compound	space group	functional	bare Drude plasma energy [eV]	smallest principal Drude plasma energy ħω_p [eV]	lowest bulk plasmon energy [eV]	solar absorptance α_s (opaque) [%]	T_lum (film thickness 10 nm) [%]	spectral width of the hyperbolic regime [eV]
Mg2RhSi2	C2/m	r2SCAN	4.12	3.21	17.01	45	32	0.00